formula, case, method, remark, segregation energy relative to the middle of the film (negative if favorable) [eV per N]
"antipolar o-ZrO₂ (001) film (Pbca, freestanding, 6 cation layers thick)", "indexed on a 10.1 × 5.3 × 5.1 Å cell, bare, doped with 2 N for O and 1 O vacancy per 53 Å² cell, dopants in the second cation layer", r2SCAN on r2SCAN+rVV10 geometries, the same calculation in r2SCAN+rVV10 missed its lab check; includes a lasting rearrangement of the host; includes a move of the O vacancy to the surface; the doped film is only metastable with the dopants in the middle; includes a rearrangement of a face with the dopants in the middle, -0.363
a free-standing (100) film of 6 cation layers cut from polar orthorhombic (Pca21) HfO2, "polar axis c, 1×2 cell, bare, doped with 1 N for O and 1 F for O per 51 Å² cell, dopants in the outermost cation layer", PBEsol on r2SCAN+rVV10 geometries, the same calculation in r2SCAN+rVV10 missed its lab check; the doped film is only metastable with the dopants in the middle, -0.925